Formula, Space group, System, Functional, Remark, Energy of substitution [eV]
4Hb-TaS2, -, "Li substituting for Ta (Li_Ta) (site 2 of 2), 1-in-12 replacement", rVV10, -, 2.15
Zr6InAl, P4/mmm, "Zn substituting for In, 1 in 4", BEEF-vdW, doubtful: it includes the strain energy of another functional's geometry, 0.34
ordered Sc0.25In0.5Al0.25N, P2/m, "Zn substituting for Al (Zn_Al), 1-in-4 replacement", r2SCAN+D3(BJ), doubtful: it includes the strain energy of another functional's geometry, 3.41
SrPtIn, P31m, "Cd substituting for In (Cd_In), 1-in-9 replacement", PET-MAD-S 1.6 (machine-learned potential), -, 0.37
SrAl4O7, C2/c, "Mn substituting for Al (Mn_Al) (site 1 of 2), 1-in-8 replacement", r2SCAN+rVV10, -, 3.78
VPd3, Pm-3m, "Bi substituting for V, 1 in 8", PET-OMat-S (machine-learned potential), not the ground state, 0.31
RhAsS, Pca2_1, "Ni substituting for Rh (Ni_Rh), 1-in-8 replacement", DFT (PBEsol), -, 1.31
MnCu6Ga, Amm2, "Co substituting for Cu (Co_Cu) (site 2 of 4), 1-in-24 replacement", MACE-MPA-0 (machine-learned potential), -, 0.03